Computed values

1. hydroxylated m-ZrO2(-111) with 4.5 × 10¹⁴ bridging OH/cm², reaction Mo(MeCp)(CO)2(NO) → Mo(MeCp)(CO)(NO)* + CO (Mo(MeCp)(CO)2(NO) = dicarbonyl(methylcyclopentadienyl)(nitrosyl)molybdenum), cell footprint 1.33 nm²: r2SCAN+rVV10 dTS(Mo–O) of the bond formed in the reaction 2.12 Å, Mo–C separation at the saddle point for the bond that breaks 2.54 Å, lower bound on the imaginary frequency of the transition state 201 1/cm
2. α-cristobalite SiO2(101) slab with 4.9 Si-H terminations per nm² of surface, reaction MoOCl4 → MoOCl4* (with its Mo=O added across a bond of the surface's Si, which opens), cell footprint 1.63 nm²: r2SCAN+rVV10 dTS(Mo–O) of the bond formed in the reaction 2.16 Å, dTS(O–Si) of the bond formed in the reaction 1.77 Å, O–Si separation at the saddle point for the bond that breaks 1.98 Å, lower bound on the imaginary frequency of the transition state 79 1/cm